Relaxed structures from a DFT study of O on C's site at the Si core of the basal 90° Shockley partial in SiC (P63mc)

They can include metastable forms and reference structures, such as a clean host or a free molecule. Learned potentials proposed many of the starting structures, and made any amorphous part.

The defect in the dipole's cell (C447OSi448), relaxed in r2SCAN:
896
Lattice="19.5304 -20.1947 -1.4829 17.7455 20.1947 1.5496 0 0 12.3107" pbc="T T T"
C 7.017 -2.981 -0.083
Si 5.341 -2.254 -0.099
C 19.113 -17.968 -0.013
Si 20.908 -17.343 -0.021
C 15.694 -15.427 0.007
C 20.99 -15.448 -0.001
Si 17.465 -14.803 0.007
Si 22.78 -14.823 0.001
C 17.502 -12.909 0.021
C 22.819 -12.915 0.023
Si 15.736 -12.281 0.024
Si 21.044 -12.284 0.024
Si 26.392 -12.308 0.044
C 10.429 -10.424 0.028
C 15.737 -10.4 0.038
C 21.055 -10.387 0.038
C 26.403 -10.387 0.048
Si 13.962 -9.786 0.038
Si 19.272 -9.76 0.041
Si 24.622 -9.74 0.045
C 8.649 -7.957 0.006
Si 10.421 -7.363 0.038
C 31.835 -5.323 0.045
Si 6.94 -4.856 -0.031
Si 28.187 -4.566 0.042
C 33.772 -2.816 0.021
C 28.186 -2.599 -0.035
Si 32.017 -2.144 0.031
C 13.94 -7.905 0.052
C 19.25 -7.863 0.055
C 24.62 -7.82 0.054
C 29.983 -7.82 0.056
Si 15.693 -7.262 0.059
Si 21.019 -7.229 0.057
Si 26.402 -7.167 0.057
C 10.412 -5.512 0.061
C 15.64 -5.378 0.079
C 20.963 -5.338 0.069
C 26.388 -5.24 0.058
Si 12.137 -4.823 0.081
Si 17.385 -4.728 0.079
Si 22.728 -4.689 0.074
C 12.081 -2.936 0.126
C 17.264 -2.836 0.097
C 22.584 -2.798 0.099
Si 15.47 -2.219 0.112
Si 20.758 -2.179 0.094
Si 26.201 -2.032 0.082
C 15.24 -0.334 0.138
C 20.54 -0.3 0.097
C 25.784 -0.214 0.14
Si 18.743 0.326 0.102
Si 24.012 0.374 0.109
Si 10.319 -2.41 0.153
Si 13.417 0.279 0.189
C 9.895 -0.575 0.45
C 8.31 -0.559 1.102
Si 7.893 -2.393 1.442
C 2.942 -0.317 1.425
Si 4.766 0.294 1.373
C 4.943 2.187 1.436
Si 6.78 2.77 1.441
Si 18.251 -17.333 1.529
C 23.662 -15.466 1.536
C 18.334 -15.441 1.543
Si 14.833 -14.783 1.549
Si 20.114 -14.811 1.542
Si 7.77 -7.356 1.538
C 7.783 -5.498 1.522
C 4.447 -2.876 1.452
Si 2.726 -2.213 1.46
Si 29.235 -2.024 1.543
C 34.901 -0.291 1.535
C 29.664 -0.19 1.471
Si 36.699 0.335 1.529
Si 31.431 0.383 1.518
C 31.596 2.271 1.543
Si 33.365 2.879 1.545
C 6.823 4.681 1.495
Si 10.436 10.44 1.545
C 15.808 12.308 1.536
C 21.104 12.282 1.535
Si 17.594 12.931 1.532
Si 22.877 12.884 1.536
Si 12.257 12.972 1.537
C 17.657 14.823 1.515
C 22.914 14.761 1.514
Si 14.124 15.484 1.52
Si 19.447 15.451 1.507
C 19.57 17.349 1.479
Si 17.83 17.997 1.488
C 14.859 -12.899 1.561
C 20.155 -12.91 1.559
C 25.492 -12.938 1.576
Si 13.091 -12.281 1.563
Si 18.384 -12.284 1.563
Si 23.715 -12.29 1.567
C 13.088 -10.413 1.574
C 18.39 -10.394 1.577
C 23.728 -10.382 1.58
Si 11.313 -9.815 1.57
Si 16.612 -9.768 1.579
Si 21.943 -9.751 1.581
Si 27.295 -9.739 1.59
C 11.302 -7.951 1.578
C 16.587 -7.878 1.595
C 21.929 -7.846 1.593
C 27.3 -7.807 1.592
Si 13.052 -7.304 1.593
Si 18.349 -7.244 1.597
Si 23.706 -7.202 1.596
Si 29.085 -7.161 1.592
C 13.017 -5.429 1.616
C 18.29 -5.356 1.613
C 23.665 -5.303 1.605
C 29.1 -5.225 1.581
Si 9.544 -4.921 1.601
Si 14.747 -4.755 1.622
Si 20.045 -4.712 1.614
Si 30.94 -4.655 1.578
Si 25.444 -4.631 1.608
C 14.644 -2.861 1.65
C 19.914 -2.821 1.63
C 31.021 -2.761 1.557
C 25.347 -2.739 1.614
Si 18.107 -2.199 1.636
Si 34.696 -2.183 1.555
Si 23.472 -2.139 1.626
C 17.896 -0.315 1.644
C 23.176 -0.274 1.639
Si 21.389 0.343 1.633
C 10.506 2.086 1.645
C 15.926 2.203 1.637
C 21.233 2.233 1.615
C 26.425 2.38 1.603
Si 12.298 2.77 1.641
Si 17.689 2.84 1.622
Si 22.977 2.876 1.61
Si 28.166 3.001 1.554
C 12.234 4.675 1.599
C 17.608 4.728 1.598
C 22.915 4.761 1.592
C 28.18 4.856 1.561
Si 8.628 5.291 1.56
Si 14.017 5.333 1.596
Si 19.374 5.367 1.592
Si 24.664 5.422 1.586
Si 29.948 5.439 1.562
C 8.638 7.226 1.554
C 13.991 7.241 1.574
C 19.337 7.259 1.575
C 24.642 7.295 1.575
C 29.955 7.311 1.572
Si 12.206 7.866 1.567
Si 17.559 7.88 1.572
Si 22.87 7.891 1.573
Si 28.18 7.91 1.573
C 12.21 9.781 1.551
C 17.553 9.771 1.555
C 22.858 9.764 1.56
Si 15.782 10.406 1.551
Si 21.093 10.395 1.554
Si 26.399 10.373 1.566
C 9.559 -3.09 1.664
Si 12.862 -2.262 1.674
Si 16.089 0.31 1.666
Si 26.632 0.518 1.718
C 12.569 -0.378 1.756
Si 10.7 0.185 1.888
Si 7.495 0.207 2.75
C 5.626 -0.359 2.882
Si 6.94 -4.856 3.046
C 7.017 -2.981 2.995
Si 5.341 -2.254 2.979
Si 2.084 0.323 2.974
Si 28.803 0.529 2.99
C 7.686 2.108 2.97
C 2.249 2.216 2.995
Si 4.061 2.829 2.984
Si 5.933 5.337 3.036
C 20.299 14.806 3.05
Si 22.079 15.421 3.044
C 16.917 17.362 3.032
C 19.113 -17.968 3.064
Si 20.908 -17.343 3.056
C 15.694 -15.427 3.085
C 20.989 -15.448 3.077
Si 17.465 -14.803 3.085
Si 22.78 -14.823 3.079
C 17.502 -12.909 3.099
C 22.819 -12.916 3.102
Si 15.736 -12.281 3.102
Si 21.044 -12.284 3.102
Si 26.392 -12.308 3.122
C 10.429 -10.424 3.106
C 15.737 -10.4 3.115
C 21.054 -10.387 3.116
C 26.402 -10.387 3.126
Si 13.962 -9.786 3.116
Si 19.272 -9.76 3.119
Si 24.621 -9.741 3.122
C 8.649 -7.957 3.083
C 13.94 -7.905 3.13
C 19.25 -7.863 3.133
C 24.618 -7.822 3.132
C 29.978 -7.817 3.131
Si 10.421 -7.363 3.116
Si 15.693 -7.263 3.136
Si 21.02 -7.228 3.135
Si 26.401 -7.166 3.133
C 10.412 -5.512 3.138
C 20.965 -5.336 3.148
C 31.824 -5.317 3.117
C 26.386 -5.246 3.14
Si 22.732 -4.685 3.148
Si 28.184 -4.558 3.122
C 33.756 -2.813 3.094
C 28.174 -2.588 3.106
Si 31.988 -2.142 3.092
C 32.261 -0.263 3.063
Si 34.051 0.349 3.073
C 34.215 2.239 3.082
C 23.852 2.259 3.15
C 29.009 2.388 3.085
Si 9.543 2.694 3.137
Si 30.765 2.931 3.086
Si 25.567 2.954 3.142
C 9.527 4.63 3.116
C 14.93 4.712 3.139
C 20.268 4.74 3.133
C 25.543 4.822 3.125
C 30.815 4.808 3.098
Si 11.319 5.299 3.129
Si 16.705 5.355 3.133
Si 22.027 5.381 3.128
Si 27.302 5.45 3.107
C 11.311 7.224 3.108
C 16.67 7.253 3.114
C 21.994 7.267 3.113
C 27.295 7.315 3.11
Si 9.533 7.87 3.093
Si 14.886 7.873 3.11
Si 20.22 7.883 3.111
Si 25.521 7.903 3.112
C 9.54 9.796 3.082
C 14.885 9.773 3.093
C 20.21 9.767 3.095
C 25.513 9.766 3.105
Si 13.111 10.416 3.089
Si 18.443 10.403 3.091
Si 23.741 10.381 3.097
C 13.136 12.327 3.076
C 18.464 12.298 3.073
C 23.743 12.255 3.079
Si 14.931 12.943 3.073
Si 20.242 12.917 3.07
C 14.992 14.838 3.059
Si 16.795 15.465 3.052
C 15.64 -5.378 3.156
Si 12.137 -4.823 3.159
Si 17.385 -4.728 3.156
C 12.081 -2.937 3.204
C 17.263 -2.836 3.173
C 22.609 -2.795 3.16
Si 10.319 -2.41 3.231
Si 15.469 -2.219 3.189
Si 20.776 -2.18 3.163
Si 26.206 -2.048 3.16
C 15.239 -0.334 3.215
C 20.544 -0.301 3.17
C 25.773 -0.223 3.223
Si 18.746 0.325 3.177
Si 24.01 0.368 3.184
C 13.237 2.172 3.191
C 18.59 2.217 3.162
Si 15.01 2.82 3.172
Si 20.344 2.854 3.152
Si 13.417 0.279 3.267
C 9.895 -0.575 3.527
C 8.31 -0.559 4.179
Si 4.766 0.294 4.45
C 4.447 -2.876 4.53
Si 7.893 -2.393 4.52
Si 2.726 -2.213 4.537
C 2.942 -0.317 4.502
C 4.943 2.187 4.514
Si 6.78 2.77 4.519
C 18.022 19.893 4.546
Si 18.252 -17.332 4.607
C 23.662 -15.466 4.614
C 18.334 -15.441 4.62
Si 14.832 -14.785 4.627
Si 20.114 -14.81 4.619
C 14.858 -12.9 4.639
C 20.155 -12.91 4.637
Si 13.09 -12.282 4.641
Si 18.384 -12.284 4.64
Si 23.715 -12.29 4.645
Si 11.313 -9.815 4.647
Si 7.77 -7.356 4.616
C 7.783 -5.498 4.599
C 31.02 -2.76 4.64
Si 34.695 -2.183 4.623
Si 29.234 -2.022 4.629
C 34.9 -0.291 4.611
C 29.65 -0.187 4.562
Si 36.698 0.335 4.605
Si 31.422 0.383 4.598
C 31.594 2.271 4.622
Si 33.363 2.879 4.623
Si 28.163 2.996 4.636
C 6.822 4.681 4.573
C 28.179 4.853 4.642
Si 8.628 5.291 4.637
Si 29.947 5.437 4.64
C 8.638 7.226 4.631
Si 12.205 7.866 4.645
Si 17.559 7.88 4.649
Si 22.87 7.89 4.65
C 12.209 9.781 4.628
C 17.553 9.771 4.633
C 22.859 9.764 4.637
Si 10.434 10.444 4.621
Si 15.782 10.406 4.629
Si 21.093 10.395 4.631
Si 26.399 10.373 4.644
C 15.808 12.308 4.612
C 21.105 12.282 4.613
Si 17.594 12.93 4.609
Si 22.877 12.884 4.613
Si 12.251 12.977 4.611
C 17.657 14.823 4.591
C 22.914 14.761 4.591
Si 14.115 15.487 4.593
Si 19.448 15.451 4.584
C 19.57 17.349 4.556
Si 17.83 17.997 4.564
C 25.492 -12.938 4.654
C 13.088 -10.413 4.651
C 18.39 -10.394 4.655
C 23.728 -10.382 4.658
Si 16.612 -9.768 4.657
Si 21.943 -9.751 4.658
Si 27.295 -9.739 4.668
C 11.302 -7.951 4.655
C 16.587 -7.878 4.672
C 21.929 -7.846 4.671
C 27.3 -7.807 4.672
Si 13.052 -7.304 4.67
Si 18.349 -7.244 4.675
Si 23.706 -7.202 4.672
Si 29.085 -7.161 4.667
C 13.017 -5.429 4.694
C 18.29 -5.356 4.691
C 23.664 -5.303 4.684
C 29.099 -5.224 4.665
Si 9.544 -4.921 4.679
Si 14.747 -4.755 4.699
Si 20.045 -4.712 4.689
Si 30.94 -4.655 4.653
Si 25.444 -4.632 4.682
C 9.559 -3.09 4.742
C 14.644 -2.861 4.727
C 19.915 -2.82 4.698
C 25.345 -2.741 4.704
Si 18.107 -2.199 4.709
Si 23.47 -2.139 4.696
C 17.896 -0.315 4.72
C 23.166 -0.275 4.716
Si 16.089 0.31 4.742
Si 21.384 0.342 4.707
C 10.506 2.086 4.723
C 15.926 2.203 4.714
C 21.232 2.233 4.692
C 26.422 2.379 4.683
Si 12.298 2.77 4.718
Si 17.688 2.84 4.698
Si 22.976 2.877 4.685
C 12.234 4.675 4.676
C 17.607 4.728 4.675
C 22.914 4.761 4.668
Si 14.017 5.333 4.673
Si 19.374 5.367 4.668
Si 24.664 5.422 4.662
C 13.991 7.242 4.652
C 19.337 7.259 4.652
C 24.642 7.295 4.652
C 29.955 7.31 4.65
Si 28.18 7.91 4.65
Si 12.862 -2.262 4.752
C 12.569 -0.378 4.833
Si 26.615 0.515 4.783
Si 10.7 0.185 4.966
Si 7.495 0.207 5.827
C 5.625 -0.359 5.959
C 7.686 2.108 6.047
C 19.114 -17.968 6.142
Si 20.909 -17.343 6.134
Si 6.94 -4.856 6.124
C 7.017 -2.981 6.072
Si 5.341 -2.254 6.056
C 32.263 -0.264 6.141
Si 2.085 0.323 6.051
Si 34.054 0.35 6.149
Si 28.778 0.519 6.092
C 2.249 2.216 6.072
Si 4.061 2.829 6.061
Si 5.933 5.337 6.113
C 13.136 12.327 6.15
Si 14.931 12.943 6.147
Si 20.242 12.917 6.148
C 14.991 14.838 6.131
C 20.299 14.806 6.127
Si 22.079 15.421 6.122
Si 16.795 15.465 6.126
C 16.917 17.362 6.106
C 15.693 -15.429 6.163
C 20.99 -15.448 6.154
Si 17.465 -14.804 6.162
Si 22.78 -14.823 6.157
C 17.502 -12.909 6.177
C 22.819 -12.915 6.18
Si 15.736 -12.282 6.18
Si 21.044 -12.284 6.179
Si 26.392 -12.309 6.2
C 10.429 -10.424 6.183
C 15.736 -10.401 6.193
C 21.055 -10.387 6.194
C 26.403 -10.387 6.204
Si 13.962 -9.786 6.193
Si 19.272 -9.76 6.197
Si 24.622 -9.74 6.2
C 8.649 -7.957 6.161
C 13.94 -7.905 6.207
C 19.25 -7.863 6.211
C 24.62 -7.821 6.21
C 29.983 -7.819 6.205
Si 10.421 -7.363 6.194
Si 15.693 -7.262 6.214
Si 21.019 -7.229 6.212
Si 26.402 -7.167 6.21
C 10.412 -5.512 6.216
C 15.64 -5.378 6.234
C 20.963 -5.337 6.226
C 31.834 -5.323 6.188
C 26.387 -5.24 6.222
Si 12.137 -4.823 6.237
Si 17.385 -4.728 6.233
Si 22.728 -4.689 6.222
Si 28.186 -4.565 6.202
C 17.265 -2.835 6.249
C 22.584 -2.797 6.223
C 33.771 -2.816 6.166
Si 20.758 -2.178 6.234
Si 32.017 -2.143 6.152
Si 26.198 -2.032 6.238
C 20.537 -0.299 6.246
C 18.588 2.218 6.239
C 34.216 2.239 6.159
C 23.847 2.263 6.227
C 29.008 2.38 6.17
Si 9.543 2.694 6.215
Si 15.01 2.82 6.249
Si 20.341 2.856 6.227
Si 30.763 2.927 6.164
Si 25.563 2.957 6.218
C 9.527 4.63 6.194
C 14.93 4.712 6.217
C 20.267 4.741 6.21
C 25.541 4.824 6.202
C 30.814 4.805 6.177
Si 11.319 5.299 6.206
Si 16.705 5.355 6.21
Si 22.026 5.383 6.204
Si 27.3 5.452 6.184
C 11.311 7.224 6.185
C 16.67 7.253 6.191
C 21.994 7.268 6.19
C 27.295 7.316 6.188
Si 9.533 7.87 6.17
Si 14.886 7.873 6.188
Si 20.22 7.883 6.188
Si 25.52 7.904 6.189
C 9.54 9.796 6.159
C 14.885 9.772 6.17
C 20.21 9.767 6.173
C 25.513 9.767 6.183
Si 13.111 10.416 6.164
Si 18.443 10.403 6.168
Si 23.741 10.381 6.174
C 18.464 12.298 6.151
C 23.742 12.255 6.157
C 12.081 -2.936 6.282
C 28.183 -2.598 6.251
Si 10.319 -2.41 6.309
Si 15.47 -2.219 6.266
C 15.24 -0.334 6.292
C 25.752 -0.22 6.296
Si 13.417 0.279 6.344
Si 18.741 0.327 6.254
Si 23.996 0.374 6.254
C 13.237 2.172 6.269
C 9.895 -0.575 6.605
C 8.31 -0.559 7.257
Si 4.766 0.294 7.528
C 4.447 -2.876 7.607
Si 7.893 -2.393 7.598
Si 2.725 -2.213 7.615
C 2.942 -0.317 7.58
C 4.943 2.187 7.591
Si 6.78 2.77 7.596
C 19.57 17.349 7.633
Si 17.829 17.997 7.639
C 18.023 19.892 7.622
Si 18.254 -17.332 7.684
C 23.662 -15.466 7.691
C 18.335 -15.441 7.698
Si 14.832 -14.785 7.704
Si 20.114 -14.811 7.697
C 14.858 -12.9 7.717
C 20.155 -12.911 7.715
C 25.492 -12.938 7.732
Si 13.09 -12.281 7.718
Si 18.384 -12.284 7.718
Si 23.716 -12.289 7.724
C 13.088 -10.412 7.729
C 18.389 -10.394 7.732
C 23.73 -10.379 7.737
Si 11.313 -9.815 7.725
Si 16.612 -9.768 7.735
Si 21.943 -9.751 7.736
Si 27.296 -9.741 7.745
C 11.302 -7.951 7.733
C 16.586 -7.878 7.75
C 21.93 -7.845 7.75
C 27.306 -7.804 7.748
Si 7.77 -7.355 7.694
Si 13.052 -7.303 7.748
Si 23.706 -7.202 7.749
Si 29.096 -7.18 7.743
C 7.783 -5.498 7.677
C 29.123 -5.229 7.735
Si 30.972 -4.669 7.725
C 31.074 -2.776 7.704
C 25.289 -2.746 7.75
Si 34.7 -2.183 7.702
Si 29.357 -2.04 7.652
C 34.904 -0.292 7.687
C 29.666 -0.213 7.66
Si 36.701 0.335 7.682
Si 31.439 0.379 7.684
C 31.595 2.266 7.701
Si 33.365 2.877 7.701
Si 28.16 3.001 7.712
C 6.823 4.681 7.651
C 22.912 4.765 7.745
C 28.178 4.856 7.72
Si 8.628 5.291 7.715
Si 19.374 5.367 7.746
Si 24.663 5.424 7.74
Si 29.946 5.438 7.718
C 8.638 7.226 7.709
C 13.991 7.241 7.729
C 19.337 7.259 7.73
C 24.641 7.296 7.73
C 29.954 7.31 7.728
Si 12.206 7.866 7.722
Si 17.559 7.88 7.727
Si 22.87 7.891 7.728
Si 28.179 7.91 7.728
C 12.21 9.781 7.705
C 17.553 9.771 7.71
C 22.858 9.764 7.715
Si 10.435 10.44 7.697
Si 15.782 10.406 7.706
Si 21.093 10.395 7.709
Si 26.399 10.373 7.721
C 15.808 12.308 7.689
C 21.104 12.282 7.691
Si 17.594 12.931 7.686
Si 22.877 12.884 7.691
Si 12.257 12.972 7.685
C 17.657 14.823 7.668
C 22.914 14.761 7.669
Si 14.124 15.484 7.667
Si 19.447 15.452 7.661
Si 18.348 -7.244 7.752
C 13.017 -5.428 7.771
C 18.289 -5.356 7.768
C 23.665 -5.303 7.764
Si 9.544 -4.921 7.756
Si 14.748 -4.755 7.777
Si 20.043 -4.711 7.767
Si 25.44 -4.638 7.757
C 9.559 -3.09 7.819
C 14.645 -2.861 7.805
C 19.913 -2.819 7.778
Si 12.862 -2.262 7.829
Si 18.105 -2.198 7.788
Si 23.387 -2.128 7.757
C 17.895 -0.314 7.798
C 23.154 -0.263 7.794
Si 16.088 0.31 7.821
Si 21.369 0.351 7.784
Si 26.64 0.518 7.814
C 10.506 2.086 7.801
C 15.925 2.204 7.792
C 21.227 2.238 7.77
C 26.419 2.381 7.758
Si 12.298 2.77 7.796
Si 17.688 2.84 7.776
Si 22.97 2.885 7.759
C 12.234 4.675 7.754
C 17.608 4.729 7.753
Si 14.018 5.333 7.751
C 12.569 -0.378 7.911
Si 10.7 0.185 8.043
Si 7.495 0.207 8.905
C 5.625 -0.358 9.037
C 7.016 -2.981 9.15
Si 5.34 -2.254 9.134
Si 2.085 0.323 9.129
C 7.686 2.108 9.125
Si 4.061 2.829 9.139
C 19.114 -17.968 9.22
Si 20.909 -17.343 9.212
C 15.694 -15.429 9.24
C 20.99 -15.448 9.232
Si 17.465 -14.804 9.24
Si 22.78 -14.823 9.234
C 8.649 -7.957 9.239
Si 6.94 -4.855 9.201
C 33.777 -2.818 9.249
Si 32.029 -2.144 9.247
C 32.28 -0.268 9.219
Si 34.065 0.349 9.228
Si 28.779 0.524 9.167
C 2.249 2.216 9.15
C 34.218 2.238 9.237
C 29.008 2.38 9.241
Si 30.764 2.928 9.241
Si 5.933 5.337 9.191
Si 9.533 7.869 9.248
C 9.541 9.796 9.237
C 14.886 9.772 9.248
Si 13.112 10.415 9.242
Si 18.442 10.403 9.246
C 13.137 12.327 9.228
C 18.464 12.299 9.228
C 23.742 12.256 9.235
Si 14.933 12.942 9.225
Si 20.241 12.917 9.226
C 14.993 14.838 9.209
C 20.298 14.806 9.205
Si 22.079 15.421 9.199
Si 16.797 15.465 9.204
C 16.919 17.361 9.184
C 17.502 -12.909 9.254
C 22.819 -12.915 9.257
Si 15.736 -12.281 9.257
Si 21.043 -12.284 9.257
Si 26.392 -12.309 9.277
C 10.429 -10.423 9.261
C 15.736 -10.4 9.27
C 21.054 -10.387 9.272
C 26.404 -10.386 9.282
Si 13.962 -9.785 9.271
Si 19.271 -9.76 9.274
Si 24.626 -9.737 9.278
C 13.94 -7.905 9.285
C 19.249 -7.863 9.289
C 24.629 -7.807 9.287
C 29.985 -7.823 9.286
Si 10.421 -7.363 9.271
Si 15.693 -7.262 9.291
Si 21.018 -7.229 9.29
Si 26.418 -7.164 9.289
C 10.413 -5.512 9.294
C 15.64 -5.378 9.312
C 20.961 -5.337 9.303
C 31.839 -5.323 9.271
C 26.425 -5.187 9.295
Si 12.137 -4.823 9.314
Si 17.384 -4.728 9.311
Si 22.724 -4.689 9.303
Si 28.263 -4.644 9.279
C 17.265 -2.835 9.328
C 22.582 -2.793 9.317
O 28.611 -2.755 9.264
Si 15.47 -2.219 9.345
Si 20.752 -2.177 9.32
Si 25.682 -1.94 9.319
C 20.537 -0.296 9.328
Si 18.74 0.328 9.334
Si 23.966 0.407 9.337
C 13.237 2.172 9.347
C 18.588 2.219 9.317
C 23.84 2.278 9.304
Si 9.543 2.694 9.293
Si 15.01 2.82 9.327
Si 20.34 2.858 9.308
Si 25.565 2.957 9.296
C 9.527 4.631 9.272
C 14.93 4.712 9.295
C 20.267 4.742 9.289
C 25.541 4.824 9.28
C 30.814 4.806 9.254
Si 11.319 5.299 9.284
Si 16.705 5.355 9.288
Si 22.026 5.383 9.283
Si 27.3 5.454 9.262
C 11.311 7.224 9.263
C 16.67 7.253 9.269
C 21.994 7.268 9.269
C 27.294 7.318 9.266
Si 14.886 7.873 9.265
Si 20.22 7.883 9.266
Si 25.52 7.905 9.267
C 20.209 9.767 9.251
C 25.512 9.767 9.261
Si 23.741 10.381 9.252
C 12.082 -2.936 9.359
Si 10.319 -2.41 9.386
C 15.24 -0.333 9.37
C 25.756 -0.171 9.374
Si 13.417 0.279 9.422
C 9.895 -0.575 9.682
C 8.31 -0.559 10.335
Si 4.766 0.294 10.605
C 4.447 -2.876 10.685
Si 7.893 -2.393 10.675
Si 2.725 -2.213 10.693
C 2.942 -0.317 10.658
C 29.666 -0.224 10.697
Si 31.439 0.376 10.748
C 4.943 2.187 10.669
Si 6.78 2.77 10.674
C 6.823 4.681 10.728
C 17.657 14.823 10.747
C 22.914 14.761 10.747
Si 14.13 15.482 10.749
Si 19.448 15.452 10.74
C 19.57 17.349 10.712
Si 17.83 17.997 10.719
C 18.023 19.892 10.701
Si 18.253 -17.332 10.762
C 23.662 -15.466 10.769
C 18.334 -15.441 10.775
Si 14.834 -14.783 10.782
Si 20.114 -14.811 10.775
C 14.859 -12.899 10.794
C 20.155 -12.91 10.792
C 25.492 -12.938 10.809
Si 13.091 -12.281 10.796
Si 18.384 -12.284 10.796
Si 23.715 -12.289 10.8
C 13.088 -10.412 10.807
C 18.389 -10.394 10.81
C 23.73 -10.379 10.812
Si 11.313 -9.815 10.803
Si 16.612 -9.768 10.812
Si 21.943 -9.751 10.813
Si 27.296 -9.741 10.824
C 11.302 -7.951 10.811
C 16.586 -7.878 10.828
C 21.93 -7.845 10.825
C 27.306 -7.804 10.827
Si 7.77 -7.355 10.771
Si 13.052 -7.303 10.825
Si 18.348 -7.244 10.83
Si 23.706 -7.202 10.829
Si 29.097 -7.18 10.827
C 7.783 -5.498 10.755
C 13.017 -5.428 10.849
C 18.289 -5.356 10.846
C 23.665 -5.302 10.836
C 29.125 -5.23 10.822
Si 9.544 -4.921 10.834
Si 20.043 -4.711 10.846
Si 30.974 -4.67 10.816
Si 25.44 -4.637 10.843
C 31.073 -2.777 10.802
Si 34.701 -2.183 10.787
Si 29.35 -2.049 10.825
C 34.906 -0.292 10.768
Si 36.702 0.335 10.762
C 21.228 2.238 10.849
C 31.594 2.265 10.775
C 26.422 2.386 10.836
Si 22.971 2.885 10.847
Si 33.366 2.877 10.778
Si 28.164 3.005 10.788
C 12.234 4.675 10.832
C 17.608 4.729 10.831
C 22.913 4.765 10.826
C 28.179 4.859 10.795
Si 8.628 5.291 10.793
Si 14.018 5.333 10.829
Si 19.374 5.368 10.825
Si 24.663 5.423 10.819
Si 29.948 5.439 10.795
C 8.638 7.226 10.786
C 13.992 7.241 10.807
C 19.337 7.26 10.808
C 24.642 7.296 10.808
C 29.955 7.312 10.805
Si 12.206 7.865 10.8
Si 17.559 7.88 10.805
Si 22.87 7.891 10.806
Si 28.179 7.911 10.806
C 12.211 9.78 10.783
C 17.553 9.771 10.788
C 22.858 9.764 10.793
Si 10.437 10.437 10.776
Si 15.782 10.406 10.784
Si 21.093 10.395 10.787
Si 26.399 10.373 10.799
C 15.808 12.308 10.768
C 21.104 12.282 10.768
Si 17.594 12.931 10.764
Si 22.876 12.884 10.769
Si 12.26 12.969 10.766
Si 14.748 -4.755 10.855
C 9.559 -3.09 10.897
C 14.645 -2.861 10.883
C 19.913 -2.819 10.861
C 25.286 -2.745 10.884
Si 12.862 -2.262 10.907
Si 18.105 -2.198 10.868
Si 23.387 -2.129 10.878
C 17.896 -0.314 10.878
C 23.161 -0.264 10.877
Si 16.088 0.31 10.899
Si 21.373 0.35 10.869
C 10.506 2.087 10.878
C 15.926 2.204 10.87
Si 12.298 2.77 10.874
Si 17.688 2.84 10.855
C 12.569 -0.378 10.989
Si 26.653 0.533 10.95
Si 10.7 0.185 11.121
Si 7.495 0.207 11.983
C 5.625 -0.359 12.115
Si 2.085 0.323 12.208
Si 28.808 0.523 12.226
C 7.686 2.108 12.203
C 2.249 2.216 12.228
Si 4.061 2.829 12.217
C 32.27 -0.265 12.295
Si 34.058 0.35 12.306
C 34.217 2.239 12.315
C 29.014 2.385 12.312
Si 30.767 2.931 12.318
C 9.527 4.631 12.349
C 30.816 4.808 12.33
Si 5.933 5.337 12.269
Si 27.301 5.454 12.34
C 11.311 7.224 12.341
C 16.67 7.253 12.347
C 21.994 7.268 12.347
C 27.295 7.318 12.343
Si 9.533 7.869 12.326
Si 14.886 7.873 12.343
Si 20.22 7.883 12.344
Si 25.52 7.904 12.345
C 9.541 9.796 12.315
C 14.886 9.772 12.326
C 20.21 9.767 12.328
C 25.512 9.767 12.338
Si 13.112 10.415 12.321
Si 18.443 10.403 12.324
Si 23.741 10.381 12.33
C 13.137 12.327 12.308
C 18.464 12.299 12.306
C 23.742 12.256 12.312
Si 14.933 12.942 12.305
Si 20.241 12.917 12.304
C 14.994 14.838 12.291
C 20.298 14.806 12.283
Si 22.079 15.421 12.277
Si 16.797 15.465 12.284
C 16.92 17.361 12.264
C 13.237 2.172 12.425
C 18.589 2.218 12.396
C 23.851 2.262 12.382
Si 9.543 2.694 12.37
Si 15.01 2.82 12.405
Si 20.342 2.856 12.388
Si 25.566 2.957 12.376
C 14.93 4.712 12.373
C 20.268 4.741 12.367
C 25.542 4.824 12.359
Si 11.319 5.299 12.362
Si 16.705 5.355 12.366
Si 22.026 5.383 12.363
C 18.023 19.892 13.78
